First-principles data

MnFe<sub>4</sub>Ni<sub>15</sub> in P4/mmm / DFT-r2SCAN / atomic volume: 10.9 Å^3/atom
TiCoRhGe in F-43m / DFT-r2SCAN / number of 3d electrons per titanium atom in filled states: 2.9 / centre of gravity of the occupied Ti 3d states with respect to the Fermi energy: -2.86 eV / number of 3d electrons per cobalt atom in filled states: 7.8 / centre of gravity of the occupied Co 3d states with respect to the Fermi energy: -2.71 eV / number of 4d electrons per rhodium atom in filled states: 8.3 / centre of gravity of the occupied Rh 4d states with respect to the Fermi energy: -3.76 eV
AgC2S2O6F6 in P-1 / r2SCAN+rVV10 / T<sub>ord</sub> (mean field): 172 K / Curie–Weiss temperature: -166 K / magnon band width: 91 meV / maximum magnon propagation speed: 65 km s⁻¹
C<sub>14</sub>H<sub>12</sub>Cl<sub>2</sub>OS in P1 / r2SCAN+rVV10 / m*<sub>DOS</sub> (electrons): 11 m₀ / N<sub>C</sub> (300 K): 9.1e+20 per cm³ / energy difference between the first and second conduction bands: 0.18 eV / m<sub>h</sub>: 15 m₀ / effective hole mass for density of states calculations: 9.3 m₀ / effective DOS N<sub>v</sub> (T = 300 K): 7.1e+20 per cm³
Li<sub>2</sub>V<sub>6</sub>O<sub>15</sub> in C2/m / r2SCAN+U / average Bader charge of Li: 0.93 e / average Bader charge of V: 2.29 e / average Bader charge of O: -1.04 e
Tl2Cu2AuBr6 in P-1 / r2SCAN+rVV10 / electron effective mass at 5° from the b axis: 1.2 m₀ / electron m* at 23° relative to [101]: 9.5 m₀ / electron m* at 16° relative to [10−1]: 16 m₀
YAlSe<sub>3</sub> in Pm / r2SCAN+rVV10 / band-gap shift per unit pressure: -63.8 meV/GPa / theoretical band gap volume deformation potential: 2.00 eV / theoretical dE_g^dir/d ln V: 1.64 eV / bulk modulus under hydrostatic loading: 31.3 GPa
Ag<sub>5</sub>AsO<sub>6</sub> in C2/m / DFT-HSE06 / theoretical energy gap: 0.00 eV
PbNi2F9 in C2 / r2SCAN+U / effective hole mass parallel to b: 5.5 m₀
Rb<sub>2</sub>BiPuSe<sub>4</sub> in P2/m / r2SCAN+rVV10 / average Bader volume of Rb: 28.6 Å3 / average Bader volume of Bi: 24.3 Å3 / average Bader volume of Pu: 22.0 Å3 / average Bader volume of Se: 37.6 Å3
Cs<sub>2</sub>EuH<sub>4</sub> in I4/mmm / r2SCAN+rVV10 shifted to the HSE06 gap / refractive index in the long-wavelength limit: 1.81 / high-frequency dielectric constant: 3.28 / refractive index at a wavelength of 589 nm: 2.20 / Δn(λ → ∞): 0.041 / Δn(589 nm): 0.255 / direct optical absorption onset E<sub>onset</sub> at 1 μm⁻¹: 2.06 eV
BGSe in Pc / r2SCAN+rVV10 / ΔH<sub>f</sub>: -1.03 eV per atom
Fe<sub>2</sub>OF<sub>3</sub> in Cmcm / r2SCAN+U / distance to the convex hull: 46 meV atom⁻¹ / density: 4.42 g/cm³
Ti<sub>3</sub>MnRh<sub>2</sub>Al<sub>3</sub> in P-62m / DFT-r2SCAN / imaginary part of the dielectric constant due to interband transitions at 3 eV: 20 / imaginary part of the dielectric constant due to interband transitions at 5 eV: 9.6
WCrFeAl in F-43m / DFT-r2SCAN / modulus of the W atomic spin moment with SO coupling: 0.16 μ_B / total spin moment (SOC included): 1.08 μB per formula unit
Ta<sub>2</sub>CAs in P6<sub>3</sub>/mmc / DFT-r2SCAN / L* (CIELAB colour): 78 / CIELAB a*: 0.00 / yellowness (b*): 6 / colour coordinate C* (CIELAB): 6